Simulation summary

We ran PBE on Hf5Co4Ni (P4/mmm) (+2% biaxial strain in the (001) plane) and found that its net magnetic moment μ is 0.4 μ_B/atom. When half-Heusler ErNiSb (#216) is calculated with r²SCAN, the net magnetic moment μ is 1.0 μ_B/atom. When Fe6Ga2C (P4/mmm) is calculated with LDA (VWN), the net magnetic moment μ is 1.1 μ_B/atom. We ran PBEsol on monoclinic CrTiCN (#8) (+2% equibiaxial strain in (001)) and found that its net magnetic moment μ is 0.0 μ_B/atom. We ran revTPSS on rhombohedral Hf₂CoNiSi₂ (#160) (+1% uniaxial deformation along [0001]) and found that its net magnetic moment μ is 0.1 μ_B/atom. We ran r²SCAN on monoclinic Ba₂CoB₂O₆ (#12) and found that its net magnetic moment μ is 0.0 μ_B/atom. We ran PBEsol on monoclinic MnFe₄Co₃ (#6) (-1% uniaxial deformation along [001]) and found that its net magnetic moment μ is 2.1 μ_B/atom. We ran r²SCAN on cubic TiMn₄Fe₃O₁₂ (#204) and found that its net magnetic moment μ is 1.3 μ_B/atom. When rhombohedral Nb₄CrCN₄ (#160) is calculated with r²SCAN+rVV10, the net magnetic moment μ is 0.2 μ_B/atom. When MnPdNi2 (I4/mmm) is calculated with PBE, the net magnetic moment μ is 1.3 μ_B/atom. When fcc Ni (-1% equibiaxial strain in (111)) is calculated with PBEsol, the net magnetic moment μ is 0.6 μ_B/atom. Measurements on unstrained Ni (fcc, Fm-3m) find a saturation moment per atom of 0.61 μB. When tetragonal CdMn₂O₄ (#88) (lattice fixed to that of MgMn₂O₄) is calculated with r²SCAN, the net magnetic moment μ is 1.1 μ_B/atom. When monoclinic CaMg₂Fe₂Ga (#11) is calculated with PBE, the net magnetic moment μ is 0.0 μ_B/atom. We ran r²SCAN on cubic SrBaRu₂O₆ (#225) (remark: doubtful) and found that its net magnetic moment μ is 0.5 μ_B/atom. We ran r²SCAN on orthorhombic Te₂V₂O₉ (#43) and found that its net magnetic moment μ is 0.0 μ_B/atom. When monoclinic FeNiB₈ (#12) is calculated with PBEsol, the net magnetic moment μ is 0.1 μ_B/atom.